formula; space group; system; theory; remark; result
acetylacetone (enol) adsorbed on α-cristobalite SiO2(101) with 4.9 Si-CH3 per nm²; -; not dissociated, surface concentration 0.61E14 cm-2; r2SCAN+rVV10; at best metastable, as a reacted form is lower in r2SCAN+rVV10; "deformation energy of the substrate 0.04 eV; deformation energy of the adsorbate 0.02 eV; adsorbate-surface interaction energy relative to the deformed fragments -0.48 eV; change in nonlocal dispersion energy on adsorption -0.32 eV"
Ru + Pt system (two neutral atoms in free space); -; best candidate found for the electronic ground state; scalar-relativistic r2SCAN; -; "HOMO energy at 0.9 Å -4.15 eV; HOMO energy at 1 Å -4.30 eV; HOMO energy at 1.1 Å -4.36 eV; HOMO energy at 1.2 Å -4.11 eV; HOMO energy at 1.3 Å -3.85 eV; HOMO energy at 1.4 Å -3.45 eV"
low-density a-InGaZnO4 (ρ = 4.75 g/cm³); -; "O atom (neighbours Ga at 1.79 Å (which has 4 O), In at 2.09 Å (5 O), In at 2.21 Å (4 O); 2.82 Å from the defect) at an O vacancy (charge 0; the missing O was bonded to 1 In, 1 Ga and 1 Zn; nearest metals In at 1.5 Å, Zn at 1.7 Å, Ga at 2.7 Å, Zn at 2.9 Å and Zn at 3.5 Å), convolved with a 1 eV broadening function, energies calibrated on the observed peak of ZnO"; r2SCAN with half a core hole; "such values missed their lab check; a learned potential made the glass; includes a lasting rearrangement of the glass"; "O K-edge XANES onset energy at σ = 0.25 Mb 531.37 eV; spectral centroid E_c of the oxygen K-edge absorption in the range 528 to 548 eV 538.63 eV; O K-edge XAS peak position (1st of 5 peaks) 533.5 eV; O K-edge photoabsorption peak location (no. 2 of 5) 535.5 eV; O K-edge XANES peak position (peak 3 of 5) 537.3 eV; O K-edge XANES peak energy (peak 4 of 5) 539.2 eV"
hydroxylated monoclinic HfO2(-111), with 2.3 terminal OH and 2.3 bridging OH per nm²; -; "Si atom (in SiH3; bonded to 3 H, and to 2 O of the surface) of reacted SiH3Cl (split into SiH3 (on Hf and O) and Cl (on Hf)), coverage 0.76 per nm²"; PBEsol ΔSCF on r2SCAN+rVV10 geometries; "not checked against measurements; other products may be lower"; Si 2p3/2 XPS chemical shift vs. the Si atom bonded to 3 H and Cl in the free SiH3Cl molecule -1.52 eV
He + Nb system (two neutral atoms in free space); -; lowest-energy electronic solution found, vs. two non-interacting atoms; scalar-relativistic ωB97M-V; not checked against measurements; two-body interaction energy at 2.2 Å separation 0.104 eV
Mo (110), bare; -; "reaction MoO2(acac)2 → C10H13MoO6* + H* (by C-H scission; MoO2(acac)2 = bis(acetylacetonato)dioxomolybdenum) at a full inhibitor layer of acetylacetone (enol) (bound by Hacac → C5H7O2* + ½ H2; 3.3 per nm²), lateral cell area 1.54 nm², under 10 Pa of gas"; transition-state theory on r2SCAN+rVV10; "not checked against measurements; an unconfirmed saddle; with estimated vibrations"; "log₁₀ of the Arrhenius prefactor for the surface reaction starting from the adsorbed state, in s⁻¹, at 250 °C 9.4; log k (base 10, k in s⁻¹) for the surface reaction from the adsorbed state at 250 °C -9.8"
the gas-phase dissociative electron attachment e⁻ + WH2F → WH2 + F⁻; -; -; r2SCAN-D4//ωB97X-D3(BJ); not checked against measurements; 0 K thermochemical threshold energy 2.57 eV
surface reaction CH3OH_ads → CH3O_ads + H_ads on CoSi2(110), Co/Si termination; -; -; optB88-vdW//rev-vdW-DF2; the same calculation in rev-vdW-DF2 missed its lab check; "activation barrier relative to the adsorbed reactant 0.48 eV; E_TS relative to the gas-phase reactant -0.24 eV"
H elimination from adsorbed cyclo[C(CH2CH3)CH2CH2CH2CH] to adsorbed cyclo[C(CH2CH3)CH2CH2CHCH] plus adsorbed H on the Si-terminated NiSi2(111) surface; -; -; optB88-vdW//rev-vdW-DF2; the same calculation in rev-vdW-DF2 missed its lab check; "activation barrier relative to the adsorbed reactant 1.01 eV; E_TS relative to the gas-phase reactant -0.19 eV"
neodymium-doped TiO2 anatase (2 Nd in place of titanium and 1 vacant oxygen site in 16 formula units); -; lowest-energy config. found, stress σ = 0, s.g. P1, ideal anatase axes a ≤ b; LDA; "the same calculation in r2SCAN+rVV10 missed its lab check; the cell is polar, so this may be a frozen ferroelectric's response"; "frequency of the a-polarised soft phonon 263 cm^-1; soft phonon frequency for polarization along b 33 cm^-1; soft phonon frequency for polarization along c 349 cm^-1; fractional soft-mode contribution to ε_ion along a 0.16; proportion of the ionic dielectric response along b arising from the soft phonon 0.58; fractional soft-mode contribution to ε_ion along c 0.07"
PtF3 adsorbed on Si-terminated PtSi(011) (axes b < a < c); -; -; optB88-vdW//rev-vdW-DF2; "the same calculation in rev-vdW-DF2 missed its lab check; some starts fell apart, so it may be short-lived"; "adsorption energy, with more negative values meaning stronger binding -5.31 eV; E_f [reference phases: Pt(s), HF(g), H2(g)] 0.20 eV"
Pca2₁ HfO2 with Gd on 3.12% and Ta on 3.12% of the cation sites; -; σ = 0, one Hf30GdTaO64 SQS supercell, coherent polarization reversal with polar/spacer layer exchange; LDA; "the same calculation in r2SCAN+rVV10 missed its lab check; another path to the same state is lower; real films switch at far lower fields"; "intrinsic coercive field for forward switching, from the steepest slope of the energy path 20.1 MV/cm; intrinsic E_c from the steepest slope of the path (backward) 20.7 MV/cm"
7-layer stack of BN in Ab Bc Ca Ab Bc Ca Ab stacking; -; registry given bottom first, anions in caps; optB86b-vdW; not checked against measurements; "VBM relative to the vacuum level above -5.136 eV; E_CBM w.r.t. the vacuum above the top surface -1.556 eV"
gaseous AlF2I; -; -; ωB97X-D3(BJ); -; dipole moment 1.06 D
rhombohedral Lu2Zn17; R-3m; r2SCAN lattice parameters and atomic positions; r2SCAN + SOC; -; "resistivity–mean free path product for transport along a, constant-λ approximation 19.5 ×10⁻¹⁶ Ω m²; c-axis ρ₀λ figure of merit in the constant-mean-free-path approximation 18.4 ×10⁻¹⁶ Ω m²; ρλ product (constant mean free path, from the direction-averaged conductivity) 19.1 ×10⁻¹⁶ Ω m²"
CCHC adspecies on the Al termination of Al3Ta(110); -; -; rev-vdW-DF2; -; "d_min(C–Al), adsorbate C to surface Al 1.95 Å; d_min(C–Ta), adsorbate C to surface Ta 2.45 Å; length of the C–C bond in the adsorbed state 1.41 Å; C–H bond distance in the adsorbate 1.10 Å"
corundum (alumina); -; (F_{O} + V_{O}) complex, charge state -1; r²SCAN; leaves out electrons in basins with no nucleus; "net Bader charge of one aluminum atom located 1.3 Å from the centre of the defect 2.03 e; net Bader charge of one aluminum atom located 1.4 Å from the centre of the defect 2.10 e; net Bader charge of one oxygen atom located 2.2 Å from the centre of the defect -1.69 e; mean QTAIM charge q(O) of 2 atoms 2.5 Å from the centre of the defect -1.69 e; net Bader charge of one aluminum atom located 2.6 Å from the centre of the defect 2.52 e; net Bader charge of one oxygen atom located 2.9 Å from the centre of the defect -1.65 e"
CH3NCH2CH* → CH3N* + CH2CH* on Ni/Si-terminated NiSi(111); -; -; harmonic transition-state theory on r2SCAN+rVV10//rev-vdW-DF2; the same calculation in rev-vdW-DF2 missed its lab check on barriers; "log10 k_fwd (s⁻¹) at 200 °C -1.6; log10 k_fwd (s⁻¹) at 300 °C 1.0; log10 k_fwd (s⁻¹) at 400 °C 2.8; log10 of the reverse rate coefficient in s⁻¹ per surface site at 300 °C, for unit coverages of the reacting species -5.6"
180° DW on (11-20) in wurtzite-type Al0.750Yb0.250N; -; inversion domain boundary of armchair type, one random atomic arrangement on 240 sites, no configurational averaging; LDA on r2SCAN+rVV10 geometries; not checked against measurements; "domain wall energy 254 mJ/m²; mean domain-wall motion barrier (rigid planar wall, one step) 183 mJ/m²"
single N-for-O substitution in an amorphous oxide with cation composition In:Ga:Zn = 2:1:2; -; O site, defect-free cell: d(O–Ga) = 1.94 Å, d(O–Zn) = 1.98, 1.99 Å, d(O–In) = 2.22 Å; r²SCAN; "a learned potential made the glass; not checked against measurements, and a related check on crystals missed; a single hole may be bound too weakly; one site in one model; includes a lasting rearrangement of the glass"; effective electron–electron correlation energy U -0.11 eV
orthorhombic HZO; Cmmm; Ta_{Hf} defect; DD-RSH-CAM; "spin-orbit coupling matters here, and is left out; less sure for a partly filled d or f shell; this method missed its lab check"; "(+1/0) donor level above the valence band 5.20 eV; (+1/0) donor level below the conduction band 1.25 eV"
orthorhombic Hf0.5Zr0.5O2 between W(001) electrodes with 6.0 more O per nm²; -; "O atom (bonded to 1 W at 2.05 Å and 2 Zr at 2.14 to 2.19 Å; 2.6 Å from the defect's centre; 2.0 Å into the orthorhombic Hf0.5Zr0.5O2 from the electrode's outer plane that the polarization points towards) at H on O's site (1.1 Å outside the electrode's outer plane that the polarization points towards) in a stack"; r2SCAN ΔSCF; "atoms' shifts narrowly missed their lab check; one small model of the interface; the stack has a lower, rebuilt form; includes a wider rearrangement of the stack; the oxide's binding energies are probably too high"; BE(O 1s) from the Fermi level after calibration against a single measured line 530.41 eV
the gas-phase dissociative electron attachment e⁻ + SiH2(iPr) → SiH2⁻ + iPr; -; -; PBE0-D3(BJ)//ωB97X-D3(BJ); not checked against measurements; 0 K thermochemical threshold energy 1.30 eV
single He atom on a pristine freestanding hexagonal SiO2 bilayer; -; -; r2SCAN+rVV10; -; zero-point energy correction at the permeation transition state relative to the free gas 0.033 eV